{"compound": "a 4-atom Al cluster on bare θ-TaN(0001), ending in Ta", "system": "lowest form found, unreacted with the surface", "method": "GGA-PBEsol", "remark": "the same calculation in r2SCAN+rVV10 missed its lab check; a larger cell may hold a lower, longer shape", "binding energy per atom relative to isolated adatoms (positive = bound) [eV]": 0.41, "single-atom removal energy, referenced to an isolated adatom on the surface [eV]": 0.42, "energy per metal atom referenced to the bulk phase of the metal [eV]": -0.68, "binding energy per atom relative to free atoms (positive = bound) [eV]": 4.49, "binding energy relative to separate adsorbed clusters of 2 and 2 atoms (positive if bound) [eV]": 0.97}
{"compound": "a-Al₂O₃ with OH coverage of 7.2 nm⁻²", "system": "surface Al atom (bonded to 5 O, and to N of the adsorbate; 1.8 Å below the adsorbate-free surface's top heavy atom) beside intact adsorbed SiH3(NEt2), adsorbed at a surface density of 0.90 × 10¹⁴ per cm²", "method": "r2SCAN ΔSCF on r2SCAN+rVV10 geometries", "remark": "its lab check passed, but had no case like this; one small patch, and a learned potential made the glass; the surface is metastable, as it has a lower form; its calibration, in a metal, may not carry over", "BE(Al 2p3/2) relative to E_vac of the surface prior to adsorption (single-line experimental calibration) [eV]": 79.88}